PBEsol on r2SCAN geometries predicts that Ga diffusion via vacancies in TiC (Fm-3m) (substitutional on the C site, paired with V_C) (remark: not checked against measurements; activation energies built on it missed their lab check) has an activation energy for migration in three dimensions of 2.67 eV and a maximum saddle-point energy of the dopant-moving jumps, with the lowest dopant–vacancy pair as zero of 1.72 eV.
DFT (PBEsol) predicts that diffusion of the pair of substitutional Ag and a vacancy on Si sites along the (114)[1-10] symmetric tilt grain boundary in C11b WSi2 (remark: not checked against measurements) has a migration energy along [1-10] of 1.68 eV, a migration energy along [22-1] of 3.58 eV and a lowest-direction migration energy relative to bulk of 0.94 eV.
RPBE on r2SCAN geometries predicts that In migration by the vacancy mechanism in MoSi2 (I4/mmm) (on Si's site, paired with a vacancy of Si) (remark: not checked against measurements; activation energies built on it missed their lab check) has a migration barrier within the (001) plane of 0.80 eV, an upper bound on the barrier to 3D long-range migration, Em of 1.64 eV and a maximum saddle-point energy of the dopant-moving jumps, with the lowest dopant–vacancy pair as zero of 0.36 eV.
DFT (PBEsol) gives interstitial Cr diffusion in sinoite (Si₂N₂O) (path: the lowest for long-range travel along one line, charge +2) (remark: not checked against measurements) a migration barrier of 0.35 eV.
DFT (PBEsol) gives diffusion of the pair of substitutional Mo and a vacancy on Al sites in bulk CsCl-type IrAl (remark: not checked against measurements; not relaxed in its magnetic state) a migration energy of 3.75 eV.
RPBE on r2SCAN geometries gives Ni diffusion via vacancies in NbN (P-6m2) (substitutional on the N site, paired with V_N) (remark: not checked against measurements; activation energies built on it missed their lab check) a migration barrier within the (001) plane of 2.40 eV, an upper bound on the barrier to 3D long-range migration, Em of 5.13 eV and a maximum saddle-point energy of the dopant-moving jumps, with the lowest dopant–vacancy pair as zero of 0.36 eV.
DFT (PBEsol) predicts that diffusion of the pair of substitutional B and a vacancy on Si sites along the (131) twin boundary in C54 TiSi2 (with a the shortest axis and c the longest) (remark: not checked against measurements) has a migration energy along [10-1] of 1.64 eV, an in-plane diffusion barrier ⊥ [10-1] of 1.64 eV, a lowest-direction migration energy relative to bulk of 0.68 eV and a migration barrier in the easiest direction minus the bulk's, plus the segregation energy of -1.01 eV.
optB86b-vdW on r2SCAN geometries predicts that Pd diffusion via vacancies in AlRh (Pm-3m) (substitutional on the Al site, paired with V_Al) (remark: not checked against measurements; an upper bound; activation energies built on it missed their lab check) has an activation energy for migration in three dimensions of 2.86 eV and a maximum saddle-point energy of the dopant-moving jumps, with the lowest dopant–vacancy pair as zero of 1.63 eV.
RPBE predicts that diffusion of the O interstitial or interstitialcy along the (11-22) twin boundary in WC-type TaN (remark: not checked against measurements) has a migration energy along [1-100] of 2.32 eV, a migration energy along [11-2-3] of 0.48 eV, a lowest-direction migration energy relative to bulk of -3.29 eV and a migration barrier in the easiest direction minus the bulk's, plus the segregation energy of -6.92 eV.
optB86b-vdW on r2SCAN geometries gives Ge diffusion via vacancies in AlTi₂N (P6₃/mmc) (substitutional on the Al site, paired with V_Al) (remark: not checked against measurements; activation energies built on it missed their lab check) a migration barrier within the (001) plane of 0.76 eV and a maximum saddle-point energy of the dopant-moving jumps, with the lowest dopant–vacancy pair as zero of 0.58 eV.
optB86b-vdW on r2SCAN geometries predicts that Sn diffusion via vacancies in AlOs (Pm-3m) (substitutional on the Os site, paired with V_Os) (remark: not checked against measurements; an upper bound; activation energies built on it missed their lab check) has an activation energy for migration in three dimensions of 2.99 eV and a maximum saddle-point energy of the dopant-moving jumps, with the lowest dopant–vacancy pair as zero of 1.50 eV.
RPBE on r2SCAN geometries gives interstitial Ta diffusion in AlTiN₂ (I4₁/amd) (atomically ordered alloy) (remark: not checked against measurements; a lower path may be missing) an activation energy for migration in three dimensions of 3.38 eV and a solution energy at the highest saddle point, relative to bulk Ta of 11.52 eV.
PBEsol on r2SCAN geometries predicts that Zr diffusion via vacancies in ScAl₃ (Pm-3m) (begun from Zr on an Al site and an Al vacancy, lowest pair configuration with Zr relocated to an Sc site) (remark: not checked against measurements; an upper bound; activation energies built on it missed their lab check) has an activation energy for migration in three dimensions of 1.53 eV and a maximum saddle-point energy of the dopant-moving jumps, with the lowest dopant–vacancy pair as zero of 0.83 eV.
RPBE predicts that diffusion of the pair of substitutional Mg and a vacancy on Si sites in bulk fluorite NiSi2 (remark: not checked against measurements) has a migration energy of 1.20 eV.
r2SCAN meta-GGA gives diffusion of the Ti self-interstitial in bulk rock-salt TiN (remark: not checked against measurements) a migration energy of 0.16 eV.
r2SCAN meta-GGA predicts that Fe diffusion via vacancies in Ni₂Si (Pnma) (substitutional on the Ni site, paired with a Ni vacancy, b < a < c setting) (remark: not checked against measurements; activation energies built on it missed their lab check) has a migration energy along [010] of 1.31 eV, an upper bound on the migration barrier within the (100) plane of 1.42 eV, an upper bound on the barrier to 3D long-range migration, Em of 1.75 eV and a maximum saddle-point energy of the dopant-moving jumps, with the lowest dopant–vacancy pair as zero of 1.18 eV.
DD-PBE0 predicts that diffusion of the interstitial H along the Σ5 (001) twist grain boundary in diamond-cubic Si (defect charge -1) (remark: not checked against measurements; no finite-size charge correction; a filled level lies in the conduction band, so the defect's own charge may not be the cell's) has a migration energy along [-130] of 1.20 eV and a lowest-direction migration energy relative to bulk of 0.33 eV.
optB86b-vdW on r2SCAN geometries predicts that Y diffusion via vacancies in AlNi (Pm-3m) (begun from Y on an Ni site and an Ni vacancy, lowest pair configuration with Y relocated to an Al site) (remark: not checked against measurements; an upper bound; activation energies built on it missed their lab check) has an activation energy for migration in three dimensions of 2.49 eV and a maximum saddle-point energy of the dopant-moving jumps, with the lowest dopant–vacancy pair as zero of 0.67 eV.
RPBE on r2SCAN geometries predicts that Ti migration by the interstitial mechanism in Pd2Si (P-62m) (remark: not checked against measurements) has a migration energy along [001] of 2.19 eV, an upper bound on the barrier to 3D long-range migration, Em of 3.32 eV and a solution energy at the highest saddle point, relative to bulk Ti of 2.24 eV.
r2SCAN meta-GGA gives interstitial K diffusion in rutile GeO₂ (P4₂/mnm) (path: the lowest for long-range travel along one line, charge +1) (remark: not checked against measurements) a migration barrier of 0.25 eV, a ΔVm (> 0 if the migration barrier rises under compression) of 1.1 Å3, a dE_m/dε for in-plane biaxial strain, (001) plane (ε > 0 in tension) of -22 meV/%, a smallest signed change in migration barrier per unit tensile strain over all orientations, uniaxial stress along [100] of -32 meV/% and a highest change in migration barrier per unit tensile strain over all orientations, uniaxial stress along [100] of 20 meV/%.
RPBE on r2SCAN geometries gives Y diffusion via vacancies in RhSi (Pnma) (substitutional on the Rh site, paired with a Rh vacancy, b < a < c setting) (remark: not checked against measurements; an upper bound; activation energies built on it missed their lab check) a migration energy along [010] of 2.19 eV and an upper bound on the barrier to 3D long-range migration, Em of 2.67 eV.
HSE06 hybrid DFT gives migration of the Se_As–V_As pair in cubic GaAs (path: the lowest for long-range travel, charge -2) a migration barrier of 3.11 eV.
RPBE on r2SCAN geometries gives Be diffusion via vacancies in ZrSi₂ (Cmcm) (Si-site substitution with a V_Si partner, c < a < b setting) (remark: not checked against measurements; activation energies built on it missed their lab check) a migration energy along [001] of 1.23 eV, an upper bound on the barrier to 3D long-range migration, Em of 1.58 eV and a maximum saddle-point energy of the dopant-moving jumps, with the lowest dopant–vacancy pair as zero of 1.23 eV.
optB86b-vdW on r2SCAN geometries predicts that Cd diffusion via vacancies in AlTa₂C (P6₃/mmc) (substitutional on the Al site, paired with V_Al) (remark: not checked against measurements; activation energies built on it missed their lab check) has a migration barrier within the (001) plane of 0.67 eV and a maximum saddle-point energy of the dopant-moving jumps, with the lowest dopant–vacancy pair as zero of 0.57 eV.
RPBE predicts that V_TiV_Si in TiSi (Pnma) (remark: the same calculation in r2SCAN missed its lab check on diffusion in compounds; the path runs obliquely to this direction) has a migration barrier along c of 1.92 eV and an Ea of diffusion along [001], formation energy included, stoichiometric material at 300 °C of 5.32 eV.
r2SCAN meta-GGA predicts that interstitial W diffusion in MoP (P-6m2) (remark: not checked against measurements; a lower path may be missing) has a migration barrier within the (001) plane of 0.60 eV, an upper bound on the barrier to 3D long-range migration, Em of 0.77 eV, a solution energy at the highest saddle point, relative to bulk W of 8.69 eV and an interstitial migration energy Em along a path that never takes a substitutional site of 0.42 eV.
RPBE on r2SCAN geometries predicts that Y diffusion via vacancies in AlV₂C (P6₃/mmc) (substitutional on the Al site, paired with V_Al) (remark: not checked against measurements; an upper bound; activation energies built on it missed their lab check) has a migration barrier within the (001) plane of 0.70 eV and a maximum saddle-point energy of the dopant-moving jumps, with the lowest dopant–vacancy pair as zero of 0.20 eV.
r2SCAN meta-GGA predicts that Cd migration by the interstitial mechanism in RuSi (Pm-3m) (remark: not checked against measurements; sensitive to the numerical settings) has an activation energy for migration in three dimensions of 3.03 eV and a solution energy at the highest saddle point, relative to bulk Cd of 11.15 eV.
optB86b-vdW on r2SCAN geometries gives Sn migration by the vacancy mechanism in V2N (P-31m) (on V's site, paired with a vacancy of V) (remark: not checked against measurements; activation energies built on it missed their lab check) a migration energy along [001] of 3.65 eV, an upper bound on the barrier to 3D long-range migration, Em of 3.65 eV and a maximum saddle-point energy of the dopant-moving jumps, with the lowest dopant–vacancy pair as zero of 3.59 eV.